Y3NiZn3Ge2 (space group No. 189); r2SCAN; free-carrier plasma frequency: 2.78 eV; root mean square (RMS) electron velocity on the Fermi surface: 3.96 ×10⁵ m/s; product of resistivity and mean free path: 27.4 ×10⁻¹⁶ Ω m²; minimum plasma energy ħω_p: 2.76 eV; ω_p,max: 2.80 eV; figure of merit ρλ along the optimal transport axis: 27.2 ×10⁻¹⁶ Ω m²
CaIrIn (space group Pnma); r2SCAN; free-carrier plasma frequency: 4.19 eV; root mean square (RMS) electron velocity on the Fermi surface: 5.63 ×10⁵ m/s; product of resistivity and mean free path: 17.1 ×10⁻¹⁶ Ω m²; minimum plasma energy ħω_p: 3.86 eV; ω_p,max: 4.43 eV; figure of merit ρλ along the optimal transport axis: 14.6 ×10⁻¹⁶ Ω m²
Zr2NiP2 (space group No. 194); r2SCAN; free-carrier plasma frequency: 2.36 eV; root mean square (RMS) electron velocity on the Fermi surface: 4.78 ×10⁵ m/s; product of resistivity and mean free path: 46.3 ×10⁻¹⁶ Ω m²; minimum plasma energy ħω_p: 2.23 eV; ω_p,max: 2.43 eV; figure of merit ρλ along the optimal transport axis: 42.9 ×10⁻¹⁶ Ω m²
Ca3Ni2Zn7 (space group No. 166); r2SCAN; free-carrier plasma frequency: 3.96 eV; root mean square (RMS) electron velocity on the Fermi surface: 4.41 ×10⁵ m/s; product of resistivity and mean free path: 15.5 ×10⁻¹⁶ Ω m²; minimum plasma energy ħω_p: 3.73 eV; ω_p,max: 4.37 eV; figure of merit ρλ along the optimal transport axis: 12.3 ×10⁻¹⁶ Ω m²
Ti3Te (space group No. 82); r2SCAN; free-carrier plasma frequency: 1.38 eV; root mean square (RMS) electron velocity on the Fermi surface: 1.41 ×10⁵ m/s; product of resistivity and mean free path: 40.5 ×10⁻¹⁶ Ω m²; minimum plasma energy ħω_p: 1.36 eV; ω_p,max: 1.43 eV; figure of merit ρλ along the optimal transport axis: 40.3 ×10⁻¹⁶ Ω m²
ordered Hf0.25Zr0.75 (space group No. 59); r2SCAN; free-carrier plasma frequency: 3.79 eV; root mean square (RMS) electron velocity on the Fermi surface: 4.30 ×10⁵ m/s; product of resistivity and mean free path: 15.9 ×10⁻¹⁶ Ω m²; minimum plasma energy ħω_p: 3.67 eV; ω_p,max: 4.01 eV; figure of merit ρλ along the optimal transport axis: 13.0 ×10⁻¹⁶ Ω m²
TbHg3 (space group P63/mmc); r2SCAN; free-carrier plasma frequency: 5.01 eV; root mean square (RMS) electron velocity on the Fermi surface: 7.07 ×10⁵ m/s; product of resistivity and mean free path: 14.5 ×10⁻¹⁶ Ω m²; minimum plasma energy ħω_p: 4.82 eV; ω_p,max: 5.10 eV; figure of merit ρλ along the optimal transport axis: 14.1 ×10⁻¹⁶ Ω m²
Au3InBi (space group P21/m); r2SCAN; free-carrier plasma frequency: 5.40 eV; root mean square (RMS) electron velocity on the Fermi surface: 8.21 ×10⁵ m/s; product of resistivity and mean free path: 14.6 ×10⁻¹⁶ Ω m²; minimum plasma energy ħω_p: 5.18 eV; ω_p,max: 5.52 eV; figure of merit ρλ along the optimal transport axis: 13.9 ×10⁻¹⁶ Ω m²
ZrCu2 (space group No. 191); r2SCAN; free-carrier plasma frequency: 4.36 eV; root mean square (RMS) electron velocity on the Fermi surface: 5.11 ×10⁵ m/s; product of resistivity and mean free path: 13.9 ×10⁻¹⁶ Ω m²; minimum plasma energy ħω_p: 4.17 eV; ω_p,max: 4.71 eV; figure of merit ρλ along the optimal transport axis: 12.0 ×10⁻¹⁶ Ω m²
LaCu4Zn2 (space group No. 139); r2SCAN; free-carrier plasma frequency: 4.92 eV; root mean square (RMS) electron velocity on the Fermi surface: 5.79 ×10⁵ m/s; product of resistivity and mean free path: 12.5 ×10⁻¹⁶ Ω m²; minimum plasma energy ħω_p: 4.77 eV; ω_p,max: 5.20 eV; figure of merit ρλ along the optimal transport axis: 10.4 ×10⁻¹⁶ Ω m²
Ba2AgZn3 (space group No. 69); r2SCAN; free-carrier plasma frequency: 3.87 eV; root mean square (RMS) electron velocity on the Fermi surface: 5.19 ×10⁵ m/s; product of resistivity and mean free path: 18.8 ×10⁻¹⁶ Ω m²; minimum plasma energy ħω_p: 3.58 eV; ω_p,max: 4.06 eV; figure of merit ρλ along the optimal transport axis: 18.5 ×10⁻¹⁶ Ω m²
LaAu3Zn (space group No. 62); r2SCAN; free-carrier plasma frequency: 3.68 eV; root mean square (RMS) electron velocity on the Fermi surface: 4.69 ×10⁵ m/s; product of resistivity and mean free path: 19.1 ×10⁻¹⁶ Ω m²; minimum plasma energy ħω_p: 3.38 eV; ω_p,max: 4.00 eV; figure of merit ρλ along the optimal transport axis: 16.7 ×10⁻¹⁶ Ω m²
Ca6MgAl (space group No. 139); r2SCAN; free-carrier plasma frequency: 3.61 eV; root mean square (RMS) electron velocity on the Fermi surface: 4.67 ×10⁵ m/s; product of resistivity and mean free path: 19.0 ×10⁻¹⁶ Ω m²; minimum plasma energy ħω_p: 3.26 eV; ω_p,max: 4.22 eV; figure of merit ρλ along the optimal transport axis: 14.9 ×10⁻¹⁶ Ω m²
Er2Mo2C3 (space group No. 12); r2SCAN; free-carrier plasma frequency: 2.96 eV; root mean square (RMS) electron velocity on the Fermi surface: 4.87 ×10⁵ m/s; product of resistivity and mean free path: 29.4 ×10⁻¹⁶ Ω m²; minimum plasma energy ħω_p: 2.33 eV; ω_p,max: 3.43 eV; figure of merit ρλ along the optimal transport axis: 22.6 ×10⁻¹⁶ Ω m²
Sc5Ga2As (space group No. 38); r2SCAN; free-carrier plasma frequency: 1.16 eV; root mean square (RMS) electron velocity on the Fermi surface: 1.38 ×10⁵ m/s; product of resistivity and mean free path: 54.9 ×10⁻¹⁶ Ω m²; minimum plasma energy ħω_p: 0.85 eV; ω_p,max: 1.33 eV; figure of merit ρλ along the optimal transport axis: 43.2 ×10⁻¹⁶ Ω m²
PdPtZn3 (space group No. 63); r2SCAN; free-carrier plasma frequency: 6.82 eV; root mean square (RMS) electron velocity on the Fermi surface: 9.23 ×10⁵ m/s; product of resistivity and mean free path: 10.0 ×10⁻¹⁶ Ω m²; minimum plasma energy ħω_p: 5.65 eV; ω_p,max: 7.39 eV; figure of merit ρλ along the optimal transport axis: 8.28 ×10⁻¹⁶ Ω m²
Ca4MgZn2 (space group R-3m); r2SCAN; free-carrier plasma frequency: 2.93 eV; root mean square (RMS) electron velocity on the Fermi surface: 3.90 ×10⁵ m/s; product of resistivity and mean free path: 25.2 ×10⁻¹⁶ Ω m²; minimum plasma energy ħω_p: 2.78 eV; ω_p,max: 3.20 eV; figure of merit ρλ along the optimal transport axis: 22.2 ×10⁻¹⁶ Ω m²
Mg5InSn2 (space group No. 71); r2SCAN; free-carrier plasma frequency: 6.07 eV; root mean square (RMS) electron velocity on the Fermi surface: 10.2 ×10⁵ m/s; product of resistivity and mean free path: 14.5 ×10⁻¹⁶ Ω m²; minimum plasma energy ħω_p: 5.17 eV; ω_p,max: 6.81 eV; figure of merit ρλ along the optimal transport axis: 11.8 ×10⁻¹⁶ Ω m²
YGa6Al5 (space group No. 65); r2SCAN; free-carrier plasma frequency: 7.02 eV; root mean square (RMS) electron velocity on the Fermi surface: 9.53 ×10⁵ m/s; product of resistivity and mean free path: 10.2 ×10⁻¹⁶ Ω m²; minimum plasma energy ħω_p: 6.71 eV; ω_p,max: 7.27 eV; figure of merit ρλ along the optimal transport axis: 9.63 ×10⁻¹⁶ Ω m²
Ta4Mn3Fe (space group Pmmm); r2SCAN; free-carrier plasma frequency: 4.07 eV; root mean square (RMS) electron velocity on the Fermi surface: 4.39 ×10⁵ m/s; product of resistivity and mean free path: 15.2 ×10⁻¹⁶ Ω m²; minimum plasma energy ħω_p: 3.77 eV; ω_p,max: 4.32 eV; figure of merit ρλ along the optimal transport axis: 11.9 ×10⁻¹⁶ Ω m²
Cr2Pt6B (space group No. 225); r2SCAN; free-carrier plasma frequency: 4.03 eV; root mean square (RMS) electron velocity on the Fermi surface: 3.28 ×10⁵ m/s; product of resistivity and mean free path: 11.7 ×10⁻¹⁶ Ω m²; degree of spin polarization of the current: 51 %
Zr2CoRu (space group No. 123); r2SCAN; free-carrier plasma frequency: 4.31 eV; root mean square (RMS) electron velocity on the Fermi surface: 4.99 ×10⁵ m/s; product of resistivity and mean free path: 14.1 ×10⁻¹⁶ Ω m²; minimum plasma energy ħω_p: 4.21 eV; ω_p,max: 4.36 eV; figure of merit ρλ along the optimal transport axis: 13.8 ×10⁻¹⁶ Ω m²
Ac4SiS3 (space group No. 139); r2SCAN+rVV10; free-carrier plasma frequency: 3.82 eV; root mean square (RMS) electron velocity on the Fermi surface: 6.76 ×10⁵ m/s; product of resistivity and mean free path: 23.7 ×10⁻¹⁶ Ω m²; minimum plasma energy ħω_p: 3.41 eV; ω_p,max: 4.01 eV; figure of merit ρλ along the optimal transport axis: 21.9 ×10⁻¹⁶ Ω m²
MgTi3N4 (space group Cmmm); r2SCAN; free-carrier plasma frequency: 5.06 eV; root mean square (RMS) electron velocity on the Fermi surface: 5.52 ×10⁵ m/s; product of resistivity and mean free path: 11.1 ×10⁻¹⁶ Ω m²; minimum plasma energy ħω_p: 4.98 eV; ω_p,max: 5.12 eV; figure of merit ρλ along the optimal transport axis: 10.9 ×10⁻¹⁶ Ω m²